crystal & method & remark & result \\
\hline
strontium zirconate/Ba$_{0.5}$Ca$_{0.5}$Hf$_{0.25}$Sn$_{0.75}$O$_3$ on a (001) Ba$_{0.5}$Ca$_{0.5}$Hf$_{0.25}$Sn$_{0.75}$O$_3$ substrate & a dielectric-dependent hybrid+SOC & this method failed a lab check: barrier for electrons & conduction band lineup (second layer measured from the first layer) -1.032 eV \\
hafnium trialuminide on an InGaAs$_2$ (001) substrate & r2SCAN & - & interfacial energy per unit area (γ$_{int}$) 0.82 J/m² \\
AgMg(110) on LaB6(111) (calcium hexaboride structure) & r2SCAN+rVV10 & - & separation work 1.61 J/m²; adhesion work (no more than twice the surface energy of the metal) 1.61 J/m²; Young's contact angle 62 deg; metal–substrate distance 1.88 angstrom \\
W$_{0.5}$Mo$_{0.5}$Te$_2$/tungsten diselenide heterobilayer & r2SCAN+rVV10 with HSE06 band edges & this method failed a lab check: barrier for holes & valence band lineup (bottom layer measured from the top layer) -0.284 eV \\
orthorhombic phosphorus pentoxide (100)/cubic zinc selenide (110) heterojunction & r2SCAN+rVV10 with HSE06 band edges & - & valence band lineup (film measured from the substrate) -4.91 eV; conduction band lineup (film measured from the substrate) 0.36 eV \\
La-terminated lanthanum oxyorthosilicate (010) (X1 oxyorthosilicate structure) with a potassium (110) overlayer & r2SCAN+rVV10 & this method failed a lab check: a work of adhesion's change between two substrates & separation work 0.45 J/m²; adhesion work (no more than twice the surface energy of the metal) 0.26 J/m²; Young's contact angle 0 deg \\
P-4m2 HgCdTe2(100) [zincblende (110)] on Pnma YScO3(001) & r2SCAN+rVV10 & - & ideal work of separation (W$_{sep}$) 0.63 J/m²; minimum atom–atom distance between film and substrate 2.22 angstrom; potential step due to the interface dipole 0.56 eV \\
amorphous SiO2/largely crystalline HfO2 with an oxide layer of Ca & r2SCAN & a learned potential made the glass & threshold voltage shift -0.842 V; additional thickness 2.055 angstrom; ΔE per cation vs. crystalline oxide -0.651 eV \\
orthorhombic potassium triselenide (100)/trigonal tellurium (10$\bar{1}$0) heterojunction & r2SCAN+rVV10 with HSE06 band edges & - & valence band lineup (film measured from the substrate) -0.76 eV; conduction band lineup (film measured from the substrate) 0.31 eV \\
trigonal MgAl$_2$C$_2$ (10$\bar{1}$1)/orthorhombic distrontium silicide (001) & r2SCAN+rVV10 & - & ideal work of separation (W$_{sep}$) 0.96 J/m²; minimum atom–atom distance between film and substrate 2.68 angstrom; potential step due to the interface dipole 0.72 eV \\
lanthanum monosulfide on a germanium (111) substrate & r2SCAN with HSE06 band edges & this method failed its lab check & barrier height Φ$_{Bn}$ 0.32 eV; barrier height Φ$_{Bp}$ 0.33 eV \\
cubic aluminum antimonide (110)/tetragonal cadmium diarsenide (110) heterojunction & r2SCAN+rVV10 with HSE06 band edges & - & valence band lineup (film measured from the substrate) -0.34 eV; conduction band lineup (film measured from the substrate) 0.31 eV \\
Pbca HfO2(011) on monolayer WSe2 & r2SCAN+rVV10 & this method missed its lab check & clamped-ion relative permittivity of the film in the thickness direction 4.80 \\
cubic rhodium (111)/indium monoselenide (0001) (P$\bar{6}$m2) stack & r2SCAN+rVV10 with HSE06 band edges & this method failed a lab check: a barrier's change between two metals on one substrate & barrier height Φ$_{Bn}$ 0.08 eV; barrier height Φ$_{Bp}$ 1.02 eV \\
film of largely disordered LaTa on amorphous alumina, with 2 O/nm² at the interface & r2SCAN & a learned potential made the glass; this method failed its lab check & effective workfunction Φ$_{eff}$ 3.405 eV \\
R-3m TlBiTe2(10-14) on P42/mnm SnO2(100) & r2SCAN+rVV10 & - & ideal work of separation (W$_{sep}$) 0.78 J/m²; minimum atom–atom distance between film and substrate 2.29 angstrom; potential step due to the interface dipole -1.76 eV \\